[HSE06 ΔSCF on r2SCAN+rVV10 geometries] a-HfO2 (6.7 OH/nm²), F atom (bonded to Hf of the surface; accepting an H bond from O) of reacted F2 (split into 2 × F (on Hf)), coverage 0.84 per nm² (remark: its lab check passed, but had no case like this; one small patch, and a learned potential made the glass; other products may be lower): core-level F 1s binding energy (from the vacuum level of the adsorbate-free surface, calibrated to one measured line) = 689.19 eV
[r2SCAN ΔSCF on r2SCAN+rVV10 geometries] α-cristobalite SiO2 (101) with silanol number αOH = 4.9 nm⁻² (single silanols), F atom (in CF2O; bonded to C; one of 2 alike) of reacted COF2 (turned into CHF2O2 (with OH from the slab, on Si)), coverage 0.61 per nm² (remark: its lab check passed, but had no case like this; other products may be lower): core-level F 1s binding energy (from the vacuum level of the adsorbate-free surface, calibrated to one measured line) = 692.99 eV
[r2SCAN ΔSCF on r2SCAN+rVV10 geometries] amorphous Al2O3 with a surface fluorine density of 7.2 nm⁻², F atom (bonded to Xe, and to Al of the surface) of intact adsorbed XeF2, coverage 0.90 per nm² (remark: its lab check passed, but had no case like this; one small patch, and a learned potential made the glass; the surface is metastable, as it has a lower form; at best metastable, as a reacted form is lower; less sure, as electrons probably drifted into a level that the hole pulls down): core-level F 1s binding energy (from the vacuum level of the adsorbate-free surface, calibrated to one measured line) = 692.72 eV
[r2SCAN ΔSCF on r2SCAN+rVV10 geometries] Mo(110) surface with a 1/2 ML (2×1) oxygen overlayer in threefold sites, F atom (bonded to Mo; F-Mo 1.86 Å) of intact adsorbed MoF6, coverage 0.89 per nm² (remark: its lab check passed, but had no case like this; partly dissociated, with a bond stretched by over 18%; at best metastable, as a reacted form is lower; a bond of the surface opens): core-level F 1s binding energy (from the Fermi level, calibrated to one measured line) = 683.40 eV
[PBEsol ΔSCF on r2SCAN+rVV10 geometries] silicon (100) surface in the 2×1 reconstruction with one fluorine atom bonded to each dimer atom, surface F atom (bonded to Ga of the adsorbate; 1.1 Å below the adsorbate-free surface's top heavy atom) beside reacted GaEt3 (split into C4H10FGa (with F from the slab, with no bond to the surface) and C2H5 (on Si)), coverage 0.85 per nm² (remark: its lab check passed, but had no case like this; other products may be lower): core-level F 1s binding energy (from the vacuum level of the adsorbate-free surface, calibrated to one measured line) = 689.91 eV
[PBEsol ΔSCF on r2SCAN+rVV10 geometries] adsorbate-free Cu(111), F atom (bonded to C; F-C 1.36 Å; one of 4 alike) of intact adsorbed hexafluorobutadiene, coverage 1.14 per nm² (remark: its lab check passed, but had no case like this): core-level F 1s binding energy (from the Fermi level, calibrated to one measured line) = 685.86 eV
[RPBE ΔSCF on r2SCAN+rVV10 geometries] adsorbate-free Ru(0001), F atom (bonded to Mo, and to Ru of the surface; F-Mo 2.10 Å, F-surface Ru 2.19 Å; one of 2 alike) of intact adsorbed MoF6, coverage 0.99 per nm² (remark: its lab check passed, but had no case like this; at best metastable, as a reacted form is lower): core-level F 1s binding energy (from the Fermi level, calibrated to one measured line) = 683.24 eV
[PBEsol ΔSCF on r2SCAN+rVV10 geometries] bare TiSi2 (001) substrate (C54 phase), F atom (bonded to C, and to Ti of the surface; F-C 1.57 Å, F-surface Ti 2.10 Å; one of 2 alike) of intact adsorbed hexafluorobutadiene, coverage 0.64 per nm² (remark: its lab check passed, but had no case like this; the thin slab distorts; the surface is metastable, as it has a lower form; at best metastable, as a reacted form is lower): core-level F 1s binding energy (from the Fermi level, calibrated to one measured line) = 685.59 eV
[PBEsol ΔSCF on r2SCAN+rVV10 geometries] adsorbate-free Rh(111), F atom (bonded to C; F-C 1.35 Å; one of 4 alike) of intact adsorbed hexafluorobutadiene, coverage 1.01 per nm² (remark: its lab check passed, but had no case like this): core-level F 1s binding energy (from the Fermi level, calibrated to one measured line) = 685.44 eV
[PBEsol ΔSCF on r2SCAN+rVV10 geometries] bare amorphous InGaZnO4 substrate, F atom (bonded to W; one of 4 alike) of intact adsorbed WF6, coverage 0.86 per nm² (remark: its lab check passed, but had no case like this; one small patch, and a learned potential made the glass; partly dissociated, with a bond stretched by over 18%; a bond of the surface opens; less sure, as electrons probably drifted into a level that the hole pulls down): core-level F 1s binding energy (from the vacuum level of the adsorbate-free surface, calibrated to one measured line) = 691.33 eV
[HSE06 ΔSCF on r2SCAN+rVV10 geometries] clean monoclinic ZrO2(-111) slab, F atom (in F3Si; bonded to Si; one of 2 alike) of reacted SiF4 (split into F3Si (on O and Zr) and F (on Zr)), coverage 0.75 per nm² (remark: its lab check passed, but had no case like this; other products may be lower): core-level F 1s binding energy (from the vacuum level of the adsorbate-free surface, calibrated to one measured line) = 692.55 eV
[r2SCAN ΔSCF on r2SCAN+rVV10 geometries] TiN(111) with a mixed O/OH termination (O:OH = 2:1) filling all sites of the next N layer, F atom (in C4HF5, which has no bond to the surface; bonded to C; F-C 1.34 Å) of reacted hexafluorobutadiene (split into C4HF5 (with H from the slab, with no bond to the surface) and HF (with H from the slab, with no bond to the surface)), coverage 1.08 per nm² (remark: its lab check passed, but had no case like this; an idealized termination; other products may be lower; a charge-transfer final state, so the main line may lie higher): core-level F 1s binding energy (from the Fermi level, calibrated to one measured line) = 687.35 eV
[r2SCAN ΔSCF on r2SCAN+rVV10 geometries] NH2/NH-terminated β-Si3N4(0001) with 6.0 NH2 nm⁻² and 6.0 NH nm⁻², F atom (bonded to Ti; one of 2 alike) of intact adsorbed TiF4, coverage 0.67 per nm² (remark: its lab check passed, but had no case like this): core-level F 1s binding energy (from the vacuum level of the adsorbate-free surface, calibrated to one measured line) = 688.76 eV
[PBEsol ΔSCF on r2SCAN+rVV10 geometries] bare NiSi(010), in the setting Pnma, whose b is the shortest axis, F atom (bonded to Si of the surface) of reacted HF (split into F (on Si) and H (on Si)), coverage 0.89 per nm² (remark: its lab check passed, but had no case like this; the thin slab distorts; the surface is metastable, as it has a lower form; other products may be lower): core-level F 1s binding energy (from the Fermi level, calibrated to one measured line) = 685.07 eV